DFT results

formula	symmetry	case	method	remark	result
elementary step CH₃CH₂CH₂* + * → CH₃CH₂CH* + H* on Pt(111)	-	-	rev-vdW-DF2	not checked against measurements	energy of reaction with all species adsorbed separately -0.05 eV
NiAl	No. 221	in uniaxial strain normal to (111), lateral lattice held	DFT (PBEsol)	past the first instability in r2SCAN	true stress in tension at 33% strain 27.4 GPa; true stress in tension at 36% strain 27.1 GPa
the reaction CF3C(O)CC(CF3)O* → CF2C(O)CC(CF3)O* + F* on Rh(211)	-	-	rev-vdW-DF2	-	C-F separation at the saddle point for the dissociating bond 1.91 Å; ν‡ (magnitude of the imaginary frequency, fixed slab) 332 1/cm; net QTAIM charge on the adsorbate in the transition state -1.40 e; ZPE correction to the forward barrier -0.05 eV
non-crystalline TiO₂ with 4.1 surface OH groups per square nanometer	-	reaction Mo(MeCp)(CO)2(NO) → Mo(CO)2(NO)* + MeCp* (Mo(MeCp)(CO)2(NO) = dicarbonyl(methylcyclopentadienyl)(nitrosyl)molybdenum), 1.46 nm² cell, gas at 10 Pa	transition-state theory on rev-vdW-DF2//r2SCAN+rVV10	this method missed its lab check on sticking probabilities; a lower path may exist; one patch of a glass that a learned potential made; the product can fall back, so it assumes a further step that takes 1 s; the saddle may be that of another motion; with estimated vibrations	log10 of net reaction events per site per second at 150 °C, disregarding competing reactions -13.8; log10 of net reaction events per site per second at 250 °C, disregarding competing reactions -13.9; log10 of net reaction events per site per second at 350 °C, disregarding competing reactions -14.0; log10 of net reaction events per site per second at 450 °C, disregarding competing reactions -14.0
the gas-phase reaction Ir(CH2CHCH2)(CO)3 → Ir(CH2CHCH2)(CO)2 + CO	-	-	a collision-limit estimate on ωB97M(2)//PBE0-D3(BJ) with Lindemann falloff	not checked against measurements	upper-limit log10 k (k in s⁻¹) at 300 °C with 100 Pa of N₂ as bath gas 6.4
H-passivated Si₀.₅Ge₀.₅(001)-(2×1) strained to the Si lattice constant (−2.0%)	-	reaction Si3H8(g) + H* → SiH3* + Si2H6(g) (exchange with a surface group; the molecule's Si atom gives one of its own H atoms to the leaving group, and takes the surface's) at a surface Si atom, 2.36 nm² cell	ωB97M-V//r2SCAN+rVV10	not checked against measurements; a higher saddle may lie on the way; one random arrangement of the alloy	surface reaction barrier from the adsorbed reactant, E_act 2.03 eV; transition-state energy relative to the separated reactants 1.42 eV; reverse barrier from the adsorbed products 1.97 eV; maximum uphill energy along the full pathway through desorption, from any state to any later one 2.03 eV
indium-doped wurtzite GaN (41.7% of cation sites)	-	stress-free, one quasi-random Ga28In20N48 cell, single domain	DFT (r2SCAN)	not checked against measurements	e33 0.95 C/m2; e31 -0.49 C/m2; e15 -0.34 C/m2; effective thin-film piezoelectric coefficient e31,f -0.78 C/m2
Ni₃Al	No. 221	oxygen trapped by the aluminum vacancy	DFT (r2SCAN)	not checked against measurements; run without spin, though r2SCAN would give the crystal moments	log10 of the vacancy concentration per host atom required to trap 50% of the O at 100 °C -16.1; log10 of the vacancy concentration per host atom required to trap 50% of the O at 400 °C -9.3; log10 of the vacancy concentration per host atom required to trap 50% of the O at 800 °C -6.2
β-ZrF4(-111)	-	reaction Zr* + 4 F* + 4 SiCl4(g) → Zr vacancy + ZrCl4(g) + 4 SiFCl3(g) at a top Zr atom (originally bonded to 6 F), 1.80 nm² cell	r2SCAN+rVV10	this method missed its lab check on which materials etch	overall reaction energy per atom removed 1.36 eV
TiSi₂	No. 70	Hf diffusion by exchange with a vacancy, on Ti's site, paired with a vacancy of Ti, axes a < b < c, rich limits set by the pure elements or spontaneous vacancies, ignoring other compounds	RPBE on r2SCAN geometries	the same calculation in r2SCAN missed its lab check; an upper bound; diffusion in real samples may be far faster	activation energy for diffusion including vacancy formation in the titanium-rich limit 7.46 eV; activation energy for diffusion including vacancy formation in the silicon-rich limit 5.91 eV
the aqueous conversion of [Ga(H2P2O7)(H2O)4]⁺ (octahedral, singlet, ligand bound by 2 phosphoryl O, protonated at phosphoryl O ×2) to [Ga(H2P2O7)(H2O)5]⁺ (octahedral, singlet, ligand bound by 1 phosphoryl O, protonated at phosphoryl O ×2)	-	balanced by liquid water; ligand, in any protonation state: pyrophosphate	LC-ωPBE-D3(BJ)/SMD//B3LYP-D4 with no outer waters	not checked against measurements	ΔG°(25 °C) 14.4 kJ mol⁻¹
non-crystalline SiO₂ with 4.1 surface OH groups per square nanometer	-	reaction O-H* + SiMe2(nBu)(NMe2) → O-SiMe2(nBu)* + HNMe2 (SiMe2(nBu)(NMe2) = butyl(dimethylamino)dimethylsilane), 1.45 nm² cell	optB88-vdW//r2SCAN+rVV10	not checked against measurements; one patch of a glass that a learned potential made; the slab has a lower form	net reaction energy with reactants and products at infinite separation -1.33 eV
the gas-phase dissociation SiFClI2 → SiFI2 + Cl	-	-	B2GP-PLYP-D3(BJ)//ωB97X-D3(BJ)	not checked against measurements	bond cleavage energy at 0 K 4.46 eV
clean (110) facet of W	-	reaction [C2H3O2]* + Hf(OtBu)4 → OtBu* + [C2H3O2]Hf(OtBu)3* (Hf(OtBu)4 = tetrakis(tert-butoxo)hafnium) at a full inhibitor layer of acetic acid (bound by AcOH → C2H3O2* + ½ H2; 7.4 per nm²), less one molecule per cell,, 1.48 nm² cell	optB88-vdW//r2SCAN+rVV10	not checked against measurements; from a constrained structure, not a true saddle	transition-state energy relative to the separated reactants 5.77 eV; ETS − EIS, with the adsorbed state as initial state (IS) 6.66 eV
aqueous hydrolysis of [B(OH)F₂-F]⁻ at its B–F bond with the help of HF	-	3 further explicit waters, etchant at 1 mol/L, dissociative path	r2SCAN-D4/SMD//B3LYP-D4	this method missed its lab check; the change with temperature is unreliable; rough, as its top isn't a saddle	log10 of the Eyring rate constant per bond (s⁻¹) at 80 °C and 1 M etchant 0.2
TiN	No. 225	Pt impurity, rich limits set by the pure elements or spontaneous vacancies, ignoring other compounds	optB86b-vdW on r2SCAN geometries	not checked against measurements	equilibrium Ea for interstitial diffusion from the ground-state site, Ti-rich 7.48 eV; equilibrium Ea for interstitial diffusion from the ground-state site, N-rich 7.47 eV
the aqueous cleavage of the Si-N bond of Si(NH2)2(OH)-NH2 (a cluster model of silicon nitride) by H3PO4	-	3 further explicit waters, etchant at 1 mol/L, an alternative to the lowest path found, associative path	LC-ωPBE-D3(BJ)/SMD//B3LYP-D4	this method missed its lab check; ωB97M-V's Si-N barriers are far below those from measured etch rates	Gibbs free energy barrier at 25 °C (largest rise from the reactants or any preceding minimum) 48.5 kJ mol⁻¹
gaseous Ga(acac)2⁺	-	singlet, cation of: bis(acetylacetonato)gallium	ωB97X-D3(BJ)	-	Hirshfeld partial charge on gallium 0.70 e; Hirshfeld charge on each acetylacetonato ligand 0.15 e
a 2-atom Cu cluster on bare wurtzite ZnO(10-10)	-	lowest form found, unreacted with the surface	r2SCAN+rVV10	this method missed its lab check	−E_form per atom of the adsorbed cluster, relative to isolated adatoms (positive = stable) 0.56 eV; single-atom removal energy, referenced to an isolated adatom on the surface 1.13 eV; energy per metal atom referenced to the bulk phase of the metal 1.47 eV; Eb/n relative to isolated gas-phase atoms (positive = bound) 2.67 eV
amorphous indium gallium zinc oxide with an atomic ratio of In:Ga:Zn = 2:3:1	-	Zn atom (bonded to 5 O; to 4 O without the defect; 2.44 Å from the defect) at interstitial H (charge -1; as a hydroxyl; nearest metals Zn at 2.4 Å, In at 2.5 Å, In at 2.5 Å, In at 2.6 Å and In at 2.9 Å)	HSE06 on r2SCAN geometries	such values missed their lab check; a learned potential made the glass; metals trap two of the electrons, and in HSE06 such forms are almost never as stable as charge +1; includes a lasting rearrangement of the glass; the sign means little, as η is near 1	C_Q(⁶⁷Zn) -18.2 MHz
indium-doped Al₀.₆₇Sc₀.₃₃N, rocksalt phase, doping level 12.5% of cation sites	-	stress-free, one quasi-random Al26Sc16In6N48 cell	HSE06 on r2SCAN+rVV10 geometries	the same calculation in r2SCAN+rVV10 missed its lab check	relative energy (wurtzite phase = 0) 192.8 meV per formula unit
(010) facet of beta-phase Ga₂O₃ hydroxylated to 5.8 terminal and 5.8 bridging OH sites per nm²	-	band of the bend of OH bonded to two Ga (the 2nd highest in wavenumber of 6 such; 4 modes per cell), 1.4 nm² cell	DFT (PBEsol)	not checked against measurements	IR intensity per cell with the field normal to the surface 11 km/mol
clean (110) facet of Mo	-	reaction Mo(NtBu)2(NMe2)2 → Mo(NtBu)(NMe2)2* + NtBu* (Mo(NtBu)2(NMe2)2 = bis(tert-butylimido)bis(dimethylamido)molybdenum) at a full inhibitor layer of acetic acid (bound by AcOH → C2H3O* + O* + ½ H2; 3.9 per nm²), less one molecule per cell,, 1.54 nm² cell	optB88-vdW//r2SCAN+rVV10	not checked against measurements; from a constrained structure, not a true saddle; the inhibitors move aside, over an unknown barrier	transition-state energy relative to the separated reactants 0.46 eV; ETS − EIS, with the adsorbed state as initial state (IS) 1.91 eV; ETS(inhibited) − ETS(uninhibited), each at its best site 4.68 eV
pair of neutral Li and Ti atoms in vacuum	-	lowest electronic state found, relative to the separate atoms	scalar-relativistic LDA	not checked against measurements	V(r = 0.7 Å) 70.22 eV; V(r = 0.8 Å) 44.41 eV; V(r = 0.9 Å) 27.68 eV; V(r = 1 Å) 17.07 eV; V(r = 1.1 Å) 10.54 eV; V(r = 1.2 Å) 6.598 eV